DFT results

crystal; space group; system; functional; result
Fe₂Pd₅Ni₂Si; P4/mmm; -; LDA; ΔHf 0.0 eV atom⁻¹
V₄Cu₅O₁₂; C2/c; -; PBEsol; total magnetic moment per atom 0.0 μ_B/atom
TaRh2B4; Immm; -; AM05; calculated electronic band gap 0.0 eV
MgLaIrGe₂; I-4m2; +3.6% strain along [001], no Poisson relaxation; r²SCAN; "mean density of states in a window of roughly ±0.2 eV centred on EF 0.447 states/eV per atom; elastic strain energy 13.47 meV/atom; tension-positive uniaxial stress 5.745 GPa"